First-principles data

| formula | space group | experiment | method | incompressibility [GPa] |
|---|---|---|---|---|
| zirconium tungstate | P1̄ | ZrW2O8 (cubic, P213): bulk modulus 72.5 GPa | r2SCAN+rVV10 | 76 |
| ScZr2Ga | P4/mmm | - | DFT (r2SCAN) | 86 |
| Sr₄IrO₆ | R3̄c | - | DFT (r2SCAN) | 106 |
| La₄CrHfRu₂O₁₂ | P2₁/c | - | DFT (r2SCAN) | 184 |
| CdSiN₂ | Pna2₁ | - | DFT (r2SCAN) | 190 |
| VAsO5 | P212121 | - | r2SCAN+U | 96 |
| Zn2(AsO4)(OH) | Pnnm | - | DFT (r2SCAN) | 89 |
| Ni2Cu5Sn6Sb2 | P-3m1 | - | DFT (r2SCAN) | 91 |